Calculated properties

| formula | symmetry | system | functional | remark | result |
|---|---|---|---|---|---|
| Ga3B2P3Sb2 | R3m | at 4 gigapascals | PBE | doubtful: the k-mesh, or the interpolation on it, may be too coarse | DOS near EF (about ±0.2 eV) 0.116 states/eV per atom |
| NbP (niobium phosphide) | P63/mmc | initially wurtzite | PBEsol | - | DOS near EF (about ±0.2 eV) 0.497 states/eV per atom; GH 41.48 GPa; Hill Young's modulus EH 113.8 GPa; energy relative to the I41md phase 522.7 meV atom⁻¹; Poisson's ratio from the Hill-averaged bulk and shear moduli 0.371 |